Computed values

Calculations on Cd8Zn2S2Te5Se3 [C2, no. 5] with HSE06 (remark: doubtful: it includes the strain energy of another functional's geometry) yield a mixing enthalpy with respect to Imm2 Cd4ZnSTe4 and Imm2 Cd4ZnSSe4 of 5.562 meV/atom.